{"formula": "NbPd5Cu2", "sg": "I4/mmm", "xc": "r2SCAN meta-GGA", "magnitude of e²qQ/h at the Cu site [MHz]": 2.88, "highest zero-field quadrupole resonance frequency of the Cu nuclei [MHz]": 1.44}